PET-MAD (a learned potential) gives O/Rh(1 ML)/Au(111) (ε = -3%) an Ead of O at 1/4 ML coverage of -3.96 eV, an incremental adsorption energy of O from 1/4 to 1/2 ML coverage of -3.23 eV, an adsorption energy of oxygen on increasing the coverage from 1/2 to 1 ML of -2.28 eV and an O–surface stretching frequency at 1/4 ML of 456 cm^-1.

PET-MAD (a learned potential) predicts that the O/Mg(0001) system at an applied strain of -1.3% has an Ead of O at 1/4 ML coverage of -5.53 eV, an incremental adsorption energy of O from 1/4 to 1/2 ML coverage of -5.77 eV, an adsorption energy of oxygen on increasing the coverage from 1/2 to 1 ML of -5.71 eV and an O–surface stretching frequency at 1/4 ML of 267 cm^-1.

BEEF-vdW (VASP, free layers: 2, k points: 12, layers: 4) gives O/Tc(1 ML)/W(110) (ε = +3%) an Ead of O at 1/4 ML coverage of -3.40 eV, an incremental adsorption energy of O from 1/4 to 1/2 ML coverage of -3.36 eV, an adsorption energy of oxygen on increasing the coverage from 1/2 to 1 ML of -2.70 eV and an O–surface stretching frequency at 1/4 ML of 422 cm^-1.

BEEF-vdW (VASP) predicts that oxygen adsorbed on Nb(110) has an Ead of O at 1/4 ML coverage of -4.72 eV, an incremental adsorption energy of O from 1/4 to 1/2 ML coverage of -4.47 eV, an adsorption energy of oxygen on increasing the coverage from 1/2 to 1 ML of -3.68 eV and a ΔWF at 1/4 ML coverage of -0.0043 eV.

r2SCAN (our DFT code, free layers: 2, k points: 12, layers: 4) predicts that oxygen adsorbed on Ir(111) has an Ead of O at 1/4 ML coverage of -1.76 eV, an incremental adsorption energy of O from 1/4 to 1/2 ML coverage of -1.48 eV, an adsorption energy of oxygen on increasing the coverage from 1/2 to 1 ML of -0.527 eV and an O–surface stretching frequency at 1/4 ML of 491 cm^-1.

RPA (VASP) gives O/Pt(1 ML)/Os(0001) (ε = +4%) an Ead of O at 1/4 ML coverage of -1.02 eV and an incremental adsorption energy of O from 1/4 to 1/2 ML coverage of -0.405 eV.

the mean of r2SCAN and BEEF-vdW gives O on Al–V–Al(111) an Ead of O at 1/4 ML coverage of -4.19 eV, an incremental adsorption energy of O from 1/4 to 1/2 ML coverage of -4.47 eV, an adsorption energy of oxygen on increasing the coverage from 1/2 to 1 ML of -5.24 eV, a ΔWF at 1/4 ML coverage of -0.01 eV, an O–surface stretching frequency at 1/4 ML of 373 cm^-1 and an energy change ΔE for reversing the order of the top two layers beneath an oxygen adlayer of 0.55 eV atom⁻¹.

the mean of r2SCAN and BEEF-vdW gives O/V(1 ML)/Ru(0001) (ε = -3%) an Ead of O at 1/4 ML coverage of -5.63 eV, an incremental adsorption energy of O from 1/4 to 1/2 ML coverage of -4.80 eV, an adsorption energy of oxygen on increasing the coverage from 1/2 to 1 ML of -3.57 eV and an O–surface stretching frequency at 1/4 ML of 525 cm^-1.

PET-MAD (a learned potential) gives O/Al(1 ML)/Re(0001) (ε = +1.5%) an Ead of O at 1/4 ML coverage of -5.53 eV, an incremental adsorption energy of O from 1/4 to 1/2 ML coverage of -5.25 eV, an adsorption energy of oxygen on increasing the coverage from 1/2 to 1 ML of -6.20 eV and an O–surface stretching frequency at 1/4 ML of 359 cm^-1.

r2SCAN (VASP, four layers) predicts that oxygen adsorbed on Hf(0001) has an Ead of O at 1/4 ML coverage of -6.52 eV, an incremental adsorption energy of O from 1/4 to 1/2 ML coverage of -6.34 eV, an adsorption energy of oxygen on increasing the coverage from 1/2 to 1 ML of -5.56 eV, a ΔWF at 1/4 ML coverage of -0.34 eV and an O–surface stretching frequency at 1/4 ML of 462 cm^-1.

PET-MAD (a learned potential) gives O adsorbed on monolayer Rh on Ti/Au(111) an Ead of O at 1/4 ML coverage of -3.15 eV, an incremental adsorption energy of O from 1/4 to 1/2 ML coverage of -2.03 eV, an adsorption energy of oxygen on increasing the coverage from 1/2 to 1 ML of -0.957 eV and an O–surface stretching frequency at 1/4 ML of 308 cm^-1.

the mean of r2SCAN and BEEF-vdW predicts that the monolayer Ir/Ag(111) surface with adsorbed oxygen has an Ead of O at 1/4 ML coverage of -3.08 eV, an incremental adsorption energy of O from 1/4 to 1/2 ML coverage of -2.03 eV, an adsorption energy of oxygen on increasing the coverage from 1/2 to 1 ML of -1.40 eV, a ΔWF at 1/4 ML coverage of -0.25 eV, an O–surface stretching frequency at 1/4 ML of 248 cm^-1 and an energy change ΔE for reversing the order of the top two layers beneath an oxygen adlayer of 0.77 eV atom⁻¹.

PET-MAD (a learned potential) gives the O/Sc(0001) system at an applied strain of +3.5% an Ead of O at 1/4 ML coverage of -7.55 eV, an incremental adsorption energy of O from 1/4 to 1/2 ML coverage of -7.43 eV, an adsorption energy of oxygen on increasing the coverage from 1/2 to 1 ML of -7.48 eV and an O–surface stretching frequency at 1/4 ML of 102 cm^-1.

HSE06 (our DFT code) predicts that oxygen on Zr(0001) at +4% strain has an Ead of O at 1/4 ML coverage of -6.41 eV and a ΔWF at 1/4 ML coverage of -0.23 eV.

BEEF-vdW (Quantum ESPRESSO, free layers: 2, k points: 12, layers: 6, spin orbit: False) gives O on Pt–Cu–Pt(111) an Ead of O at 1/4 ML coverage of -0.78 eV, an incremental adsorption energy of O from 1/4 to 1/2 ML coverage of -0.167 eV, a ΔWF at 1/4 ML coverage of -0.05 eV and an O–surface stretching frequency at 1/4 ML of 433 cm^-1.

PET-MAD (a learned potential) gives the O/V(1 ML)/Mo/V(110) system subjected to +0.5% strain an Ead of O at 1/4 ML coverage of -6.23 eV, an incremental adsorption energy of O from 1/4 to 1/2 ML coverage of -5.80 eV, an adsorption energy of oxygen on increasing the coverage from 1/2 to 1 ML of -4.82 eV and an O–surface stretching frequency at 1/4 ML of 519 cm^-1.

r2SCAN (our DFT code, free layers: 2, layers: 4, vacuum ang: 18) predicts that the O/V(110) system at an applied strain of -2% has an Ead of O at 1/4 ML coverage of -5.32 eV, an incremental adsorption energy of O from 1/4 to 1/2 ML coverage of -4.68 eV, an adsorption energy of oxygen on increasing the coverage from 1/2 to 1 ML of -3.59 eV, a ΔWF at 1/4 ML coverage of -0.35 eV and an O–surface stretching frequency at 1/4 ML of 509 cm^-1.

the mean of r2SCAN and BEEF-vdW gives oxygen on a monolayer of Al on Zn on Al(111) at +2% strain an Ead of O at 1/4 ML coverage of -4.62 eV, a ΔWF at 1/4 ML coverage of 0.12 eV and an energy change ΔE for reversing the order of the top two layers beneath an oxygen adlayer of 1.0 eV atom⁻¹.

BEEF-vdW (VASP) gives oxygen on a monolayer of Al on W(110) an Ead of O at 1/4 ML coverage of -4.58 eV and an O–surface stretching frequency at 1/4 ML of 453 cm^-1.

PET-MAD (a learned potential) predicts that the O/Al(111) system at an applied strain of +5% has an Ead of O at 1/4 ML coverage of -5.41 eV, an incremental adsorption energy of O from 1/4 to 1/2 ML coverage of -5.84 eV, an adsorption energy of oxygen on increasing the coverage from 1/2 to 1 ML of -6.37 eV and an O–surface stretching frequency at 1/4 ML of 356 cm^-1.

PET-MAD (a learned potential) gives O/Ru(1 ML)/Rh(111) (ε = +0.7%) an Ead of O at 1/4 ML coverage of -3.96 eV, an incremental adsorption energy of O from 1/4 to 1/2 ML coverage of -3.49 eV, an adsorption energy of oxygen on increasing the coverage from 1/2 to 1 ML of -2.58 eV and an O–surface stretching frequency at 1/4 ML of 523 cm^-1.

r2SCAN (our DFT code, four layers) gives oxygen on Rh(111) at +3% strain an Ead of O at 1/4 ML coverage of -2.25 eV and an O–surface stretching frequency at 1/4 ML of 417 cm^-1.

PET-MAD (a learned potential) predicts that the O/Os(0001) system at an applied strain of -1% has an Ead of O at 1/4 ML coverage of -3.36 eV, an incremental adsorption energy of O from 1/4 to 1/2 ML coverage of -3.05 eV, an adsorption energy of oxygen on increasing the coverage from 1/2 to 1 ML of -2.41 eV and an O–surface stretching frequency at 1/4 ML of 529 cm^-1.

RPA (VASP) predicts that O on Ir–Os–Ir(111) has an Ead of O at 1/4 ML coverage of -1.46 eV, an incremental adsorption energy of O from 1/4 to 1/2 ML coverage of -1.00 eV and an adsorption energy of oxygen on increasing the coverage from 1/2 to 1 ML of -0.0534 eV.